Relaxed structures from a DFT study of Mg substituting for Si at the coincidence interface of tetragonal WSi2(110) with Ti-terminated TiN(111)

They can include metastable forms and reference structures, such as a clean host or a free molecule. Learned potentials proposed many of the starting structures, and made any amorphous part.

A periodic cell (MgSi53W27), relaxed in r2SCAN:
81
Lattice="9.6348 0 0 0 9.6348 0 4.8174 4.8174 11.7056" pbc="T T T"
W 3.212 3.215 -0.001
W 6.419 3.215 -0.001
W 3.211 6.423 -0.001
Si 1.601 1.605 1.276
Si 4.815 1.596 1.298
Si 8.029 1.605 1.276
Si 1.592 4.819 1.297
Si 4.815 4.819 1.291
Si 8.038 4.82 1.297
Si 1.601 8.033 1.276
Si 4.815 8.042 1.297
Si 8.029 8.033 1.276
Si 3.213 3.217 2.611
Si 6.417 3.217 2.611
Si 9.632 3.172 2.619
Si 3.213 6.421 2.611
Si 6.417 6.421 2.611
Si 9.633 6.466 2.619
Si 3.168 9.636 2.619
Si 6.462 9.636 2.619
Mg 9.633 9.636 2.582
W 1.651 1.655 3.948
W 7.979 1.655 3.949
W 4.815 4.819 3.904
W 8.032 4.819 3.9
W 11.233 4.819 3.9
W 1.651 7.984 3.949
W 4.815 8.036 3.9
W 7.98 7.983 3.948
W 4.815 11.237 3.9
Si 3.207 3.211 5.196
Si 6.424 3.211 5.196
Si 9.632 3.216 5.202
Si 3.207 6.427 5.196
Si 6.423 6.427 5.196
Si 9.633 6.422 5.202
Si 3.212 9.637 5.202
Si 6.418 9.636 5.202
Si 9.632 9.636 5.159
Si 4.815 4.819 6.516
Si 8.026 4.819 6.515
Si 11.24 4.819 6.515
Si 4.815 8.029 6.515
Si 8.028 8.031 6.516
Si 11.238 8.031 6.516
Si 4.816 11.243 6.515
Si 8.028 11.241 6.516
Si 11.238 11.241 6.516
W 6.42 3.214 7.805
W 9.632 3.215 7.813
W 12.845 3.213 7.805
W 6.42 6.424 7.805
W 9.633 6.423 7.813
W 12.845 6.424 7.804
W 6.419 9.636 7.813
W 9.633 9.636 7.796
W 12.846 9.636 7.813
Si 4.815 4.819 9.089
Si 8.027 4.819 9.094
Si 11.238 4.819 9.094
Si 4.815 8.031 9.094
Si 8.026 8.03 9.093
Si 11.239 8.03 9.093
Si 4.815 11.242 9.095
Si 8.026 11.243 9.093
Si 11.239 11.243 9.093
Si 6.422 6.426 10.409
Si 9.633 6.425 10.416
Si 12.843 6.426 10.409
Si 6.421 9.636 10.416
Si 9.633 9.636 10.412
Si 12.844 9.636 10.416
Si 6.422 12.847 10.409
Si 9.632 12.847 10.416
Si 12.843 12.847 10.409
W 4.815 4.819 11.626
W 8.036 4.819 11.698
W 11.229 4.819 11.698
W 4.815 8.04 11.698
W 4.815 11.233 11.698
W 11.236 11.24 11.704

A periodic cell (MgN27Si47Ti36W24), relaxed in r2SCAN with the first 30 atoms held:
135
Lattice="9.0291 0 0 4.4596 7.8509 0 1.1133 0.648 23.2139" pbc="T T T"
N 1.393 0.815 18.825
N 4.409 0.815 18.827
N 7.416 0.819 18.832
N 2.883 3.438 18.827
N 5.902 3.44 18.822
N 8.902 3.415 18.766
N 4.371 6.05 18.832
N 7.362 6.061 18.766
N 10.405 6.061 18.758
Ti 8.887 5.177 19.726
Ti 10.403 2.574 19.937
Ti 7.372 7.781 19.937
Ti 4.415 2.574 20.029
Ti 7.415 2.587 19.98
Ti 5.908 5.177 19.98
Ti 11.872 5.18 19.973
Ti 10.364 7.771 19.973
Ti 13.375 7.789 20.056
Si 8.938 2.495 22.19
Si 11.162 3.832 22.215
Si 6.611 3.853 22.22
Si 6.58 6.546 22.19
Si 11.195 6.52 22.194
Si 8.841 7.819 22.215
W 6.651 1.257 22.339
W 4.374 5.169 22.339
W 8.888 5.178 22.281
W 2.152 1.257 22.361
Si 4.374 2.55 22.499
Si 13.404 7.806 22.52
Si 6.661 1.266 1.335
W 8.908 2.574 1.336
Si 6.651 3.884 1.295
Si 11.156 3.881 1.335
Si 4.38 5.185 1.335
Si 8.885 5.184 1.291
W 6.626 6.492 1.336
Si 8.873 7.802 1.335
Si 2.133 1.254 1.393
W 4.411 2.579 1.368
W 11.125 6.487 1.369
Si 13.406 7.816 1.4
W 1.018 0.613 3.624
W 5.532 0.611 3.611
Si 3.28 1.929 3.634
Si 7.785 1.932 3.612
Si 5.51 3.227 3.629
Si 10.015 3.228 3.61
W 3.246 4.538 3.611
W 7.76 4.535 3.606
Si 5.507 5.845 3.613
Si 10.007 5.845 3.623
Si 7.735 7.143 3.609
Si 12.247 7.148 3.625
Si 2.137 1.269 5.885
Si 6.638 1.272 5.894
W 4.383 2.582 5.881
W 8.897 2.577 5.878
Si 6.63 3.887 5.885
Si 11.159 3.889 5.892
Si 4.359 5.184 5.896
Si 8.862 5.187 5.877
W 6.61 6.502 5.869
W 11.127 6.502 5.864
Si 8.864 7.821 5.895
Si 13.383 7.815 5.89
W 1.024 0.617 8.125
W 5.486 0.605 8.099
W 7.729 4.543 8.13
W 3.239 4.553 8.132
Si 10.01 5.858 8.113
Si 12.207 7.167 8.138
Si 3.251 1.934 8.21
Si 7.778 1.935 8.181
Si 10.023 3.237 8.163
Si 5.482 5.847 8.169
Si 7.73 7.164 8.168
Si 5.499 3.214 8.254
Si 8.892 5.214 10.211
Si 13.35 7.816 10.206
W 4.269 2.646 10.446
W 8.947 2.64 10.386
W 11.108 6.427 10.384
W 6.621 6.508 10.39
Si 2.071 1.24 10.52
Mg 6.652 1.274 10.515
Si 6.67 3.902 10.535
Si 11.117 3.933 10.492
Si 4.338 5.269 10.53
Si 8.908 7.803 10.526
Ti 8.887 5.173 12.69
Ti 13.402 7.806 12.668
Ti 7.426 2.606 12.807
Ti 10.462 2.566 12.758
Ti 5.874 5.175 12.761
Ti 11.928 5.156 12.785
Ti 7.377 7.822 12.76
Ti 10.376 7.763 12.841
Ti 4.44 2.546 12.991
N 8.933 1.691 13.908
N 7.397 4.315 13.918
N 10.419 4.301 13.902
N 5.877 6.926 13.908
N 8.879 6.92 13.912
N 11.907 6.918 13.918
N 2.903 1.682 13.973
N 5.95 1.673 13.975
N 4.401 4.315 13.968
Ti 1.409 0.82 15.115
Ti 7.424 0.818 15.13
Ti 8.926 3.444 15.084
Ti 7.397 6.048 15.075
Ti 10.393 6.032 15.094
Ti 4.375 6.05 15.125
Ti 4.419 0.799 15.166
Ti 2.879 3.437 15.157
Ti 5.924 3.439 15.168
N 8.894 5.177 16.335
N 7.422 2.548 16.373
N 10.416 2.547 16.368
N 4.405 2.564 16.406
N 5.878 5.192 16.37
N 11.919 5.19 16.369
N 7.357 7.797 16.369
N 10.403 7.794 16.373
N 13.397 7.794 16.368
Ti 2.906 1.695 17.649
Ti 8.923 1.693 17.607
Ti 7.376 4.295 17.573
Ti 10.425 4.301 17.572
Ti 5.877 6.924 17.61
Ti 8.887 6.945 17.574
Ti 11.886 6.92 17.617
Ti 5.905 1.69 17.665
Ti 4.384 4.303 17.662

A periodic cell (MgN27Si47Ti36W24), relaxed in r2SCAN with the first 30 atoms held:
135
Lattice="9.0291 0 0 4.4596 7.8509 0 1.1133 0.648 23.2139" pbc="T T T"
N 1.393 0.815 18.825
N 4.409 0.815 18.827
N 7.416 0.819 18.832
N 2.883 3.438 18.827
N 5.902 3.44 18.822
N 8.902 3.415 18.766
N 4.371 6.05 18.832
N 7.362 6.061 18.766
N 10.405 6.061 18.758
Ti 8.887 5.177 19.726
Ti 10.403 2.574 19.937
Ti 7.372 7.781 19.937
Ti 4.415 2.574 20.029
Ti 7.415 2.587 19.98
Ti 5.908 5.177 19.98
Ti 11.872 5.18 19.973
Ti 10.364 7.771 19.973
Ti 13.375 7.789 20.056
Si 8.938 2.495 22.19
Si 11.162 3.832 22.215
Si 6.611 3.853 22.22
Si 6.58 6.546 22.19
Si 11.195 6.52 22.194
Si 8.841 7.819 22.215
W 6.651 1.257 22.339
W 4.374 5.169 22.339
W 8.888 5.178 22.281
W 2.152 1.257 22.361
Si 4.374 2.55 22.499
Si 13.404 7.806 22.52
Si 6.668 1.267 1.334
W 8.915 2.575 1.336
Si 6.658 3.885 1.296
Si 11.163 3.881 1.335
Si 4.387 5.186 1.335
Si 8.892 5.185 1.29
W 6.634 6.494 1.336
Si 8.881 7.804 1.337
Si 2.14 1.255 1.394
W 4.418 2.581 1.367
W 11.132 6.489 1.37
Si 13.414 7.817 1.4
W 1.033 0.614 3.626
W 5.545 0.613 3.612
Si 3.293 1.931 3.634
Si 7.8 1.934 3.611
Si 5.523 3.228 3.63
Si 10.03 3.23 3.611
W 3.26 4.54 3.611
W 7.773 4.54 3.605
Si 5.521 5.848 3.613
Si 10.02 5.847 3.622
Si 7.75 7.146 3.61
Si 12.26 7.15 3.626
Si 2.16 1.277 5.895
Si 6.659 1.275 5.895
W 4.402 2.584 5.882
W 8.921 2.582 5.869
Si 6.654 3.89 5.877
Si 11.177 3.89 5.899
Si 4.376 5.186 5.891
Si 8.888 5.19 5.88
W 6.633 6.507 5.88
W 11.146 6.504 5.864
Si 8.885 7.826 5.896
Si 13.406 7.824 5.886
W 1.041 0.64 8.131
W 5.574 0.646 8.099
W 3.25 4.548 8.134
W 7.765 4.531 8.126
Si 10.032 5.893 8.14
Si 12.256 7.154 8.108
Si 7.79 1.934 8.169
Si 5.519 3.243 8.207
Si 10.046 3.238 8.167
Si 5.503 5.849 8.163
Si 7.746 7.159 8.181
Si 3.3 1.92 8.266
Si 8.907 5.221 10.214
Si 13.37 7.804 10.196
W 8.907 2.594 10.389
W 6.567 6.481 10.385
W 11.205 6.47 10.382
W 4.402 2.718 10.454
Si 6.681 3.915 10.488
Si 11.145 3.927 10.499
Si 4.355 5.269 10.521
Mg 8.87 7.84 10.51
Si 2.082 1.22 10.566
Si 6.694 1.194 10.552
Ti 7.378 2.569 12.746
Ti 8.877 5.187 12.681
Ti 13.396 7.804 12.673
Ti 10.429 2.566 12.765
Ti 5.863 5.136 12.752
Ti 11.922 5.149 12.787
Ti 7.325 7.802 12.811
Ti 10.428 7.793 12.839
Ti 4.398 2.528 13.001
N 8.913 1.691 13.905
N 7.386 4.304 13.898
N 10.403 4.305 13.9
N 5.856 6.915 13.917
N 8.876 6.931 13.896
N 11.907 6.916 13.925
N 2.873 1.677 13.981
N 5.931 1.678 13.977
N 4.385 4.305 13.974
Ti 1.396 0.824 15.129
Ti 7.422 0.822 15.138
Ti 8.902 3.442 15.067
Ti 4.368 6.043 15.126
Ti 7.39 6.043 15.072
Ti 10.375 6.04 15.082
Ti 4.402 0.789 15.17
Ti 2.862 3.433 15.162
Ti 5.915 3.439 15.161
N 8.887 5.173 16.33
N 7.415 2.548 16.369
N 10.403 2.547 16.37
N 4.398 2.562 16.406
N 5.873 5.188 16.37
N 11.91 5.189 16.37
N 7.349 7.793 16.371
N 10.396 7.793 16.372
N 13.387 7.791 16.372
Ti 8.92 1.694 17.607
Ti 7.372 4.294 17.57
Ti 10.423 4.3 17.57
Ti 5.874 6.924 17.607
Ti 8.884 6.943 17.574
Ti 11.882 6.919 17.616
Ti 2.905 1.694 17.652
Ti 5.901 1.69 17.664
Ti 4.382 4.301 17.664

A periodic cell (MgN27Si47Ti36W24), relaxed in r2SCAN with the first 30 atoms held:
135
Lattice="9.0291 0 0 4.4596 7.8509 0 1.1133 0.648 23.2139" pbc="T T T"
N 1.393 0.815 18.825
N 4.409 0.815 18.827
N 7.416 0.819 18.832
N 2.883 3.438 18.827
N 5.902 3.44 18.822
N 8.902 3.415 18.766
N 4.371 6.05 18.832
N 7.362 6.061 18.766
N 10.405 6.061 18.758
Ti 8.887 5.177 19.726
Ti 10.403 2.574 19.937
Ti 7.372 7.781 19.937
Ti 4.415 2.574 20.029
Ti 7.415 2.587 19.98
Ti 5.908 5.177 19.98
Ti 11.872 5.18 19.973
Ti 10.364 7.771 19.973
Ti 13.375 7.789 20.056
Si 8.938 2.495 22.19
Si 11.162 3.832 22.215
Si 6.611 3.853 22.22
Si 6.58 6.546 22.19
Si 11.195 6.52 22.194
Si 8.841 7.819 22.215
W 6.651 1.257 22.339
W 4.374 5.169 22.339
W 8.888 5.178 22.281
W 2.152 1.257 22.361
Si 4.374 2.55 22.499
Si 13.404 7.806 22.52
Si 6.674 1.266 1.335
W 8.921 2.574 1.337
Si 6.664 3.884 1.295
Si 11.169 3.881 1.337
Si 4.393 5.185 1.335
Si 8.898 5.184 1.289
W 6.64 6.493 1.336
Si 8.886 7.803 1.337
Si 2.146 1.254 1.393
W 4.423 2.58 1.366
W 11.137 6.488 1.37
Si 13.419 7.816 1.399
W 1.043 0.612 3.622
W 5.555 0.612 3.614
Si 3.305 1.929 3.631
Si 7.811 1.931 3.616
Si 5.536 3.227 3.625
Si 10.04 3.227 3.611
W 3.272 4.536 3.614
W 7.785 4.536 3.602
Si 5.533 5.846 3.616
Si 10.031 5.844 3.623
Si 7.761 7.143 3.611
Si 12.271 7.147 3.622
Si 2.176 1.271 5.88
Si 6.673 1.266 5.896
W 4.421 2.578 5.887
W 8.933 2.58 5.875
Si 6.671 3.888 5.873
Si 11.19 3.887 5.905
Si 4.393 5.184 5.896
Si 8.901 5.185 5.875
W 6.651 6.5 5.875
W 11.159 6.5 5.861
Si 8.902 7.817 5.905
Si 13.417 7.814 5.884
W 1.034 0.606 8.069
W 7.788 4.537 8.111
Si 10.057 5.859 8.108
Si 12.277 7.15 8.113
W 5.57 0.607 8.159
Si 3.325 1.941 8.213
Si 7.806 1.929 8.175
Si 5.55 3.235 8.195
Si 10.07 3.21 8.205
W 3.275 4.551 8.158
Si 5.529 5.842 8.174
Si 7.76 7.178 8.205
Si 8.946 5.212 10.206
Si 13.448 7.831 10.199
W 4.53 2.641 10.421
W 8.885 2.633 10.407
W 6.673 6.432 10.407
W 11.165 6.503 10.372
Si 6.746 1.203 10.53
Mg 2.182 1.275 10.508
Si 6.711 3.911 10.489
Si 11.186 3.911 10.54
Si 4.375 5.277 10.529
Si 8.922 7.802 10.539
Ti 7.359 2.565 12.75
Ti 8.856 5.159 12.688
Ti 13.39 7.798 12.67
Ti 10.392 2.595 12.814
Ti 5.86 5.139 12.75
Ti 11.912 5.185 12.801
Ti 7.385 7.762 12.813
Ti 10.387 7.805 12.802
Ti 4.363 2.545 12.982
N 8.899 1.686 13.912
N 7.372 4.296 13.906
N 10.392 4.313 13.911
N 5.858 6.913 13.912
N 8.878 6.913 13.911
N 11.889 6.925 13.92
N 2.862 1.67 13.969
N 5.902 1.679 13.967
N 4.371 4.311 13.967
Ti 1.397 0.818 15.12
Ti 7.41 0.814 15.127
Ti 8.884 3.442 15.085
Ti 4.363 6.049 15.128
Ti 7.377 6.032 15.084
Ti 10.371 6.041 15.086
Ti 4.387 0.796 15.166
Ti 2.855 3.429 15.166
Ti 5.9 3.439 15.152
N 8.883 5.175 16.336
N 7.404 2.547 16.369
N 10.399 2.545 16.372
N 4.392 2.561 16.405
N 5.867 5.187 16.369
N 11.907 5.191 16.37
N 7.345 7.792 16.372
N 10.39 7.796 16.37
N 13.379 7.792 16.369
Ti 8.917 1.693 17.607
Ti 7.37 4.294 17.574
Ti 10.42 4.301 17.573
Ti 5.871 6.924 17.607
Ti 8.882 6.944 17.573
Ti 11.88 6.919 17.619
Ti 2.901 1.693 17.653
Ti 5.899 1.69 17.661
Ti 4.38 4.302 17.661

A periodic cell (MgN27Si47Ti36W24), relaxed in r2SCAN with the first 30 atoms held:
135
Lattice="9.0291 0 0 4.4596 7.8509 0 1.1133 0.648 23.2139" pbc="T T T"
N 1.393 0.815 18.825
N 4.409 0.815 18.827
N 7.416 0.819 18.832
N 2.883 3.438 18.827
N 5.902 3.44 18.822
N 8.902 3.415 18.766
N 4.371 6.05 18.832
N 7.362 6.061 18.766
N 10.405 6.061 18.758
Ti 8.887 5.177 19.726
Ti 10.403 2.574 19.937
Ti 7.372 7.781 19.937
Ti 4.415 2.574 20.029
Ti 7.415 2.587 19.98
Ti 5.908 5.177 19.98
Ti 11.872 5.18 19.973
Ti 10.364 7.771 19.973
Ti 13.375 7.789 20.056
Si 8.938 2.495 22.19
Si 11.162 3.832 22.215
Si 6.611 3.853 22.22
Si 6.58 6.546 22.19
Si 11.195 6.52 22.194
Si 8.841 7.819 22.215
W 6.651 1.257 22.339
W 4.374 5.169 22.339
W 8.888 5.178 22.281
W 2.152 1.257 22.361
Si 4.374 2.55 22.499
Si 13.404 7.806 22.52
Si 6.668 1.262 1.34
W 8.916 2.569 1.334
Si 6.659 3.88 1.296
Si 11.163 3.877 1.34
Si 4.387 5.181 1.34
Si 8.894 5.181 1.294
W 6.634 6.491 1.334
Si 8.881 7.799 1.34
Si 2.141 1.251 1.396
W 4.419 2.577 1.365
W 11.132 6.484 1.367
Si 13.413 7.812 1.403
W 1.033 0.606 3.628
W 5.548 0.601 3.612
Si 3.292 1.921 3.634
Si 7.799 1.927 3.615
Si 5.527 3.222 3.634
Si 10.032 3.224 3.62
W 3.258 4.534 3.612
W 7.777 4.531 3.596
Si 5.523 5.837 3.615
Si 10.022 5.838 3.628
Si 7.754 7.137 3.62
Si 12.26 7.14 3.628
W 4.437 2.587 5.836
Si 2.15 1.255 5.909
Si 6.664 1.26 5.9
W 8.913 2.575 5.874
Si 6.655 3.878 5.882
Si 11.197 3.857 5.933
Si 4.383 5.179 5.9
Si 8.888 5.177 5.873
W 6.637 6.484 5.874
W 11.14 6.489 5.864
Si 8.88 7.838 5.933
Si 13.401 7.805 5.883
W 0.986 0.577 8.137
W 7.751 4.515 8.148
Si 10.033 5.844 8.123
Si 12.258 7.138 8.114
W 5.616 0.569 8.178
Mg 3.263 1.904 8.24
Si 7.79 1.917 8.183
Si 5.491 3.2 8.223
Si 10.03 3.21 8.173
W 3.265 4.608 8.178
Si 5.51 5.833 8.183
Si 7.741 7.142 8.173
Si 8.922 5.196 10.234
Si 13.374 7.787 10.22
W 8.914 2.581 10.411
W 6.644 6.481 10.411
W 11.128 6.481 10.401
Si 6.72 1.198 10.534
W 4.445 2.591 10.545
Si 6.685 3.895 10.497
Si 11.187 3.879 10.473
Si 4.358 5.256 10.533
Si 8.895 7.816 10.474
Si 2.102 1.228 10.551
Ti 7.373 2.567 12.746
Ti 5.869 5.151 12.746
Ti 8.869 5.168 12.704
Ti 13.396 7.802 12.681
Ti 10.439 2.562 12.764
Ti 11.914 5.17 12.785
Ti 7.38 7.819 12.763
Ti 10.375 7.814 12.786
Ti 4.399 2.566 13.049
N 8.914 1.689 13.902
N 7.383 4.302 13.905
N 10.404 4.307 13.898
N 5.867 6.924 13.902
N 8.878 6.927 13.898
N 11.894 6.928 13.909
N 2.876 1.679 13.987
N 5.926 1.68 13.982
N 4.384 4.33 13.981
Ti 1.401 0.821 15.117
Ti 7.413 0.819 15.126
Ti 8.902 3.44 15.069
Ti 4.368 6.048 15.127
Ti 7.384 6.049 15.069
Ti 10.382 6.047 15.078
Ti 4.4 0.788 15.171
Ti 2.854 3.444 15.171
Ti 5.923 3.452 15.17
N 8.887 5.178 16.327
N 7.415 2.548 16.369
N 10.402 2.547 16.369
N 4.398 2.565 16.409
N 5.873 5.196 16.369
N 11.909 5.197 16.368
N 7.348 7.794 16.369
N 10.397 7.796 16.368
N 13.386 7.796 16.369
Ti 8.919 1.695 17.606
Ti 7.372 4.295 17.57
Ti 10.422 4.303 17.571
Ti 5.874 6.925 17.606
Ti 8.884 6.944 17.571
Ti 11.881 6.92 17.615
Ti 2.903 1.695 17.652
Ti 5.901 1.691 17.663
Ti 4.381 4.303 17.663

A periodic cell (MgN27Si47Ti36W24), relaxed in r2SCAN with the first 30 atoms held:
135
Lattice="9.0291 0 0 4.4596 7.8509 0 1.1133 0.648 23.2139" pbc="T T T"
N 1.393 0.815 18.825
N 4.409 0.815 18.827
N 7.416 0.819 18.832
N 2.883 3.438 18.827
N 5.902 3.44 18.822
N 8.902 3.415 18.766
N 4.371 6.05 18.832
N 7.362 6.061 18.766
N 10.405 6.061 18.758
Ti 8.887 5.177 19.726
Ti 10.403 2.574 19.937
Ti 7.372 7.781 19.937
Ti 4.415 2.574 20.029
Ti 7.415 2.587 19.98
Ti 5.908 5.177 19.98
Ti 11.872 5.18 19.973
Ti 10.364 7.771 19.973
Ti 13.375 7.789 20.056
Si 8.938 2.495 22.19
Si 11.162 3.832 22.215
Si 6.611 3.853 22.22
Si 6.58 6.546 22.19
Si 11.195 6.52 22.194
Si 8.841 7.819 22.215
W 6.651 1.257 22.339
W 4.374 5.169 22.339
W 8.888 5.178 22.281
W 2.152 1.257 22.361
Si 4.374 2.55 22.499
Si 13.404 7.806 22.52
Si 6.668 1.26 1.338
W 8.915 2.569 1.333
Si 6.658 3.879 1.299
Si 11.163 3.875 1.338
Si 4.388 5.18 1.339
Si 8.892 5.178 1.296
W 6.634 6.487 1.332
Si 8.88 7.797 1.339
Si 2.14 1.249 1.397
W 4.419 2.573 1.366
W 11.131 6.483 1.368
Si 13.413 7.81 1.404
W 1.034 0.596 3.623
W 5.546 0.6 3.617
Si 3.293 1.92 3.636
Si 7.798 1.921 3.612
Si 5.526 3.22 3.639
Si 10.032 3.219 3.618
W 3.264 4.529 3.606
W 7.77 4.53 3.603
Si 5.522 5.835 3.62
Si 10.022 5.832 3.623
Si 7.748 7.132 3.616
Si 12.265 7.137 3.634
W 8.954 2.582 5.822
Si 6.645 1.244 5.91
Si 2.163 1.257 5.893
W 4.401 2.568 5.883
Si 6.673 3.849 5.917
Si 11.178 3.872 5.901
Si 4.383 5.169 5.894
Si 8.887 5.176 5.877
W 6.626 6.485 5.873
W 11.148 6.479 5.866
Si 8.881 7.804 5.904
Si 13.397 7.831 5.917
W 1.115 0.571 8.146
W 7.758 4.594 8.147
Si 10.031 5.834 8.122
Si 12.232 7.121 8.112
W 5.479 0.568 8.19
Si 3.28 1.916 8.229
Mg 7.768 1.891 8.185
Si 5.509 3.205 8.221
Si 10.011 3.199 8.179
W 3.251 4.516 8.174
Si 5.5 5.83 8.185
Si 7.756 7.139 8.18
Si 8.922 5.192 10.236
Si 13.356 7.836 10.181
W 6.634 6.478 10.418
W 11.142 6.474 10.391
Si 2.106 1.221 10.535
Si 6.707 1.198 10.548
W 4.4 2.579 10.47
W 8.952 2.593 10.48
Si 6.696 3.87 10.473
Si 11.168 3.909 10.512
Si 4.359 5.261 10.543
Si 8.905 7.771 10.519
Ti 5.874 5.158 12.745
Ti 8.876 5.176 12.706
Ti 13.404 7.8 12.668
Ti 7.382 2.568 12.759
Ti 10.441 2.567 12.768
Ti 11.919 5.179 12.795
Ti 7.386 7.823 12.759
Ti 10.38 7.816 12.797
Ti 4.399 2.568 13.018
N 8.918 1.69 13.908
N 7.386 4.307 13.905
N 10.406 4.308 13.904
N 5.871 6.926 13.902
N 8.88 6.931 13.905
N 11.898 6.931 13.911
N 2.887 1.682 13.982
N 5.925 1.684 13.975
N 4.387 4.329 13.973
Ti 1.406 0.823 15.117
Ti 7.417 0.817 15.128
Ti 8.906 3.444 15.074
Ti 10.383 6.048 15.083
Ti 4.37 6.051 15.125
Ti 7.386 6.052 15.07
Ti 4.404 0.794 15.166
Ti 2.862 3.443 15.168
Ti 5.918 3.45 15.165
N 8.888 5.179 16.329
N 7.414 2.549 16.369
N 10.406 2.548 16.369
N 4.4 2.566 16.407
N 5.874 5.195 16.368
N 11.912 5.197 16.369
N 7.351 7.797 16.368
N 10.398 7.798 16.37
N 13.389 7.797 16.367
Ti 8.92 1.696 17.605
Ti 7.373 4.296 17.571
Ti 10.423 4.302 17.571
Ti 5.874 6.925 17.606
Ti 8.884 6.945 17.57
Ti 11.883 6.92 17.616
Ti 2.904 1.695 17.651
Ti 5.903 1.691 17.663
Ti 4.382 4.304 17.663

A periodic cell (MgN27Si47Ti36W24), relaxed in r2SCAN with the first 30 atoms held:
135
Lattice="9.0291 0 0 4.4596 7.8509 0 1.1133 0.648 23.2139" pbc="T T T"
N 1.393 0.815 18.825
N 4.409 0.815 18.827
N 7.416 0.819 18.832
N 2.883 3.438 18.827
N 5.902 3.44 18.822
N 8.902 3.415 18.766
N 4.371 6.05 18.832
N 7.362 6.061 18.766
N 10.405 6.061 18.758
Ti 8.887 5.177 19.726
Ti 10.403 2.574 19.937
Ti 7.372 7.781 19.937
Ti 4.415 2.574 20.029
Ti 7.415 2.587 19.98
Ti 5.908 5.177 19.98
Ti 11.872 5.18 19.973
Ti 10.364 7.771 19.973
Ti 13.375 7.789 20.056
Si 8.938 2.495 22.19
Si 11.162 3.832 22.215
Si 6.611 3.853 22.22
Si 6.58 6.546 22.19
Si 11.195 6.52 22.194
Si 8.841 7.819 22.215
W 6.651 1.257 22.339
W 4.374 5.169 22.339
W 8.888 5.178 22.281
W 2.152 1.257 22.361
Si 4.374 2.55 22.499
Si 13.404 7.806 22.52
Si 6.667 1.261 1.339
W 8.912 2.569 1.334
Si 6.657 3.879 1.298
Si 11.162 3.875 1.34
Si 4.385 5.18 1.34
Si 8.891 5.179 1.294
W 6.632 6.486 1.334
Si 8.879 7.798 1.341
Si 2.139 1.249 1.394
W 4.416 2.575 1.365
W 11.13 6.482 1.367
Si 13.41 7.809 1.402
W 1.026 0.601 3.616
W 5.544 0.598 3.612
Si 3.286 1.917 3.637
Si 7.793 1.918 3.622
Si 5.522 3.217 3.629
Si 10.026 3.216 3.613
W 3.255 4.531 3.612
W 7.77 4.526 3.609
Si 5.514 5.835 3.622
Si 10.019 5.835 3.625
Si 7.745 7.135 3.613
Si 12.257 7.137 3.632
W 4.367 2.546 5.833
Si 2.151 1.255 5.889
Si 6.633 1.276 5.931
W 8.919 2.556 5.874
Si 6.658 3.879 5.897
Si 11.165 3.872 5.901
Si 4.382 5.143 5.931
Si 8.884 5.175 5.877
W 6.624 6.498 5.874
W 11.146 6.492 5.864
Si 8.878 7.802 5.901
Si 13.398 7.803 5.883
W 1.05 0.614 8.147
W 7.812 4.551 8.141
Si 10.027 5.84 8.12
Si 12.253 7.135 8.117
W 5.538 0.521 8.177
Si 3.307 1.929 8.228
Si 7.798 1.92 8.176
Mg 5.534 3.224 8.219
Si 10.04 3.214 8.182
W 3.185 4.563 8.176
Si 5.518 5.838 8.176
Si 7.75 7.147 8.182
Si 8.913 5.191 10.237
Si 13.366 7.782 10.22
W 8.915 2.567 10.411
W 6.632 6.489 10.412
W 11.14 6.487 10.4
Si 2.09 1.22 10.529
Si 6.675 1.225 10.497
W 4.36 2.54 10.538
Si 6.663 3.882 10.519
Si 11.141 3.908 10.506
Si 4.359 5.203 10.496
Si 8.897 7.761 10.506
Ti 7.383 2.565 12.75
Ti 5.873 5.16 12.75
Ti 8.88 5.173 12.701
Ti 13.407 7.808 12.687
Ti 10.45 2.563 12.754
Ti 11.919 5.173 12.784
Ti 7.386 7.827 12.754
Ti 10.38 7.817 12.785
Ti 4.402 2.568 13.044
N 8.921 1.693 13.904
N 7.39 4.306 13.903
N 10.409 4.307 13.899
N 5.874 6.927 13.904
N 8.882 6.931 13.899
N 11.9 6.931 13.911
N 2.883 1.683 13.987
N 5.931 1.684 13.978
N 4.39 4.333 13.978
Ti 1.407 0.824 15.118
Ti 7.417 0.82 15.127
Ti 8.91 3.44 15.069
Ti 4.371 6.05 15.127
Ti 7.388 6.055 15.069
Ti 10.387 6.05 15.077
Ti 4.408 0.791 15.168
Ti 2.861 3.449 15.168
Ti 5.926 3.454 15.171
N 8.891 5.179 16.326
N 7.418 2.549 16.368
N 10.406 2.549 16.368
N 4.402 2.567 16.409
N 5.876 5.197 16.369
N 11.912 5.199 16.369
N 7.352 7.796 16.368
N 10.4 7.797 16.369
N 13.39 7.798 16.368
Ti 8.92 1.696 17.606
Ti 7.373 4.296 17.57
Ti 10.423 4.303 17.57
Ti 5.875 6.925 17.606
Ti 8.885 6.945 17.57
Ti 11.882 6.92 17.615
Ti 2.905 1.695 17.65
Ti 5.903 1.692 17.664
Ti 4.383 4.304 17.663
